Simulation summary

Within TASK, an interstitial H defect in the near-interface region of an amorphous HfO2/monolayer MoS2 stack (0.3 Å into the monolayer MoS2 from interface 1, bonded to 1 O at charge +1, bonded to 1 Hf at charge -1) (remark: one site in one model; one charge is only metastable; the same calculation in HSE06 missed its lab check) is found to have a transition level above valence band of monolayer MoS2 (+1/0) of 3.90 eV.

the gas-phase reaction Si(CH3)3(OCH3) + Si(OH)(OSiH3)3 → Si(CH3)3(OSi(OSiH3)3) + CH3OH (second reactant: a molecular model of a lone silanol; surface modeled: silica) was studied in ωB97X-D3(BJ), where its reaction entropy at 298 K and 1 bar equals -36.0 J/(mol K) and its zero-point contribution to the reaction enthalpy equals 2.1 kJ/mol.

F at the Σ3 (111)[1-10] symmetric tilt grain boundary in bcc Mo (one solute atom per 0.69 nm²) was studied in GGA-PBEsol (remark: only its sign in r2SCAN was checked against measurements), where its Rice-Wang change in the work of separation per solute atom (negative if embrittling) (solute left where the cleavage finds it) equals -3.12 eV.

rock salt Al0.75Sc0.25N with Lu on 2.08% of the cation sites (stress-free, one quasi-random Al35Sc12LuN48 cell) was studied in r2SCAN+rVV10, where its effective coordination number of Al equals 5.9, its mean bond length of Al equals 2.060 Å, its effective coordination number of Sc equals 5.9, its mean bond length of Sc equals 2.157 Å, its effective coordination number of Lu equals 5.9 and its mean bond length of Lu equals 2.191 Å.

Within r2SCAN+rVV10//rev-vdW-DF2, CoO(tmeda) adsorbed on Co(0001) (tmeda: tetramethylethylenediamine) (remark: the same calculation in rev-vdW-DF2 missed its lab check) is found to have a formation energy (against Co(s), CH4(g), NH3(g), H2O(g) and H2(g)) of 4.22 eV.

CHCHCHCHCHO* dissociation to CHCHCCHCHO* + H* at the (0001) surface of ruthenium was studied in rev-vdW-DF2, where its C-H distance in the transition state (breaking bond) equals 1.54 Å, its magnitude of the transition state's imaginary frequency (rigid slab) equals 815 cm-1, its net Bader charge on the adsorbate in the transition state equals -1.16 e and its zero-point correction to the forward barrier equals -0.18 eV.

Within r2SCAN+rVV10//rev-vdW-DF2, Si2Cl6 on Si-terminated C54-TiSi2(111) (remark: the same calculation in rev-vdW-DF2 missed its lab check on binding energies) is found to have a harmonic free energy of adsorption at 10 Pa (200 °C) of 0.81 eV, a harmonic free energy of adsorption at 10 Pa (300 °C) of 1.07 eV and a harmonic free energy of adsorption at 10 Pa (400 °C) of 1.33 eV.

loss of neutral NH3 from HfCl2(NH3)⁻ to form HfCl2⁻ in the gas phase was studied in ωB97M-V//ωB97X-D3(BJ) (remark: not checked against measurements), where its dissociation energy at 0 K equals 0.08 eV.

Within ωB97M-V//ωB97X-D3(BJ), the gas-phase dissociative electron attachment e⁻ + HfCpCl2 → HfCpCl + Cl⁻ (remark: not checked against measurements; a ground state's spin is unsure; spin-contaminated) is found to have a thermochemical threshold energy at 0 K of 1.59 eV.

Within HSE, a Si_Sr center in cubic SrTiO3 (space group Pm-3m, cubic) (remark: the perfect host is probably unstable at 0 K; a further charge may be stable) is found to have a highest stable charge of 2 e and a lowest stable charge of 0.00 e.

Within HSE, diffusion of interstitial fluorine in MgO (path: the lowest for long-range travel, charge -1) (remark: not checked against measurements) is found to have a lowest principal value of the saddle's elastic dipole less the ground state's orientation average (positive if it expands the crystal) of -13.4 eV, a middle principal value of the saddle's elastic dipole less the ground state's orientation average (positive if it expands the crystal) of 5.0 eV and a highest principal value of the saddle's elastic dipole less the ground state's orientation average (positive if it expands the crystal) of 15.2 eV.

an isolated Ru atom dissolved interstitially in a-C:H (H atomic fraction 36%) (net charge +1, mean of per-cell minimum-energy sites) was studied in r²SCAN (remark: the glass is a bond-switching model), where its Bader charge of Ru equals 0.69 e and its net spin moment equals 1 μB.

the gas-phase reaction SiH3(CF3) → SiH2(CF3) + H was studied in CCSD(T)//PBE0-D3(BJ), where its bond dissociation enthalpy at 298 K equals 389.8 kJ/mol.

the Ruddlesden-Popper phase Sr2TiO4 with 1 Zr substituted for Ti in a cell of 4 formula units (stress-free, space group P4/m, the ideal Ruddlesden-Popper cell's axes a ≤ b, single domain at 0 K and fixed strain) was studied in GGA-PBEsol (remark: the same calculation in r2SCAN+rVV10 missed its lab check), where its mean static permittivity equals 94.5, its static permittivity along a equals 132, its static permittivity along b equals 132 and its static permittivity along c equals 19.6.

Within RPBE//rev-vdW-DF2, the reaction CH2CH(CH2)O* + O* → CH2CH(CH)O* + OH* on Rh(211) is found to have an activation barrier from the separately adsorbed reactants of 1.35 eV.

the gas-phase dissociative ionization e⁻ + AlMe(PH3) → Al(PH3) + CH3⁺ + 2 e⁻ was studied in PBE0-D3(BJ)//ωB97X-D3(BJ) (remark: not checked against measurements), where its thermochemical threshold energy at 0 K equals 12.65 eV.